Calculated properties

At the r2SCAN level, NbCu3O4 (space group I23, no. 197) shows a theoretical VBM–CBM gap of 1.13 eV. According to HSE06, AgOF (space group P-1) has a theoretical VBM–CBM gap of 1.78 eV. According to HSE06, Mg5SeS4 (space group I4/mmm) has a theoretical VBM–CBM gap of 3.51 eV. At the r2SCAN level, Ti3Se (space group Pm-3n, no. 223) shows a theoretical VBM–CBM gap of 0.00 eV. According to r2SCAN+rVV10, Ga3InSe6 (space group P1, no. 1) has a theoretical VBM–CBM gap of 1.32 eV. At the r2SCAN level, AgIrS2 (space group P21/m) shows a theoretical VBM–CBM gap of 1.03 eV. According to HSE06, Li2MnS2O8 (space group P21/c, no. 14) has a theoretical VBM–CBM gap of 6.39 eV. According to r2SCAN, InCr2Si (space group Amm2, no. 38) has a theoretical VBM–CBM gap of 0.00 eV. At the r2SCAN+rVV10 level, Nb2Os2Mg3K7O12F9 (space group P4/nmm, no. 129) shows a theoretical VBM–CBM gap of 0.00 eV. At the r2SCAN level, Mo2SrO4 (space group P4/mbm, no. 127) shows a theoretical VBM–CBM gap of 0.00 eV. According to r2SCAN, Mg14AlCr3O6(CO3)14 (space group R3) has a theoretical VBM–CBM gap of 2.03 eV. According to HSE06, Cr4SeS5 (space group C2) has a theoretical VBM–CBM gap of 0.82 eV. At the r2SCAN level, Ca2Fe2TaN5 (space group P21) shows a theoretical VBM–CBM gap of 1.02 eV. According to DD-RSH-CAM with spin-orbit coupling, alpha-NbO5P has a theoretical VBM–CBM gap of 6.57 eV. According to r2SCAN, Rh6Zr3Sc4Y3B14 (space group P6/mmm, no. 191) has a theoretical VBM–CBM gap of 0.00 eV. At the HSE06 level, Mg2FeO5H2 (space group P63/mmc, no. 194) shows a theoretical VBM–CBM gap of 2.31 eV.